Calculated properties

Task: estimate the LAK on r²SCAN geometries result for an In atom (neighbours O at 1.99, 2.04, 2.08 and 2.14 Å; nearest metal Ga at 3.19 Å; 2.4 Å from the defect) at an O vacancy (charge +2; the missing O was bonded to 2 In and 1 Ga; nearest metals Ga at 2.1 Å, In at 2.3 Å, In at 2.4 Å, In at 3.4 Å and In at 3.6 Å) in amorphous In-Ga oxide (In:Ga = 2:1) (remark: such values missed their lab check, which had only other elements; a learned potential made the glass).
Answer: QCC C_Q for In-115 331 MHz and EFG asymmetry parameter η 0.72

Q: What does r²SCAN give for an In atom (bonded to 5 O; 3.92 Å from the defect) at interstitial H (charge -1; as H on metal; nearest metals In at 1.9 Å, In at 2.0 Å, In at 2.2 Å, In at 3.0 Å and Zn at 3.3 Å) in amorphous In-Zn oxide (In:Zn = 2:1) (remark: such values missed their lab check, which had only other elements; a learned potential made the glass; usually not the lowest form at this charge; includes a lasting rearrangement of the glass)?
A: The QCC C_Q for In-115 is 184 MHz and the EFG asymmetry parameter η is 0.60.

Task: estimate the r²SCAN with semicore states result for an In atom (bonded to 6 O at 2.13 to 2.28 Å) (the lower in coupling of 2 such) in a-InZnO (In:Zn = 5:1) (quenched structure 5, no defects) (remark: such values missed their lab check, which had only other elements; a learned potential made the glass).
Answer: QCC C_Q for In-115 62 MHz

Q: What does LAK on r²SCAN geometries give for an In atom (bonded to 6 O at 2.10 to 2.36 Å) (the 3rd highest in coupling of 3 such) in amorphous In-Ga oxide (In:Ga = 3:1) (defect-free, quenched sample 8) (remark: such values missed their lab check, which had only other elements; a learned potential made the glass)?
A: The QCC C_Q for In-115 is -191 MHz.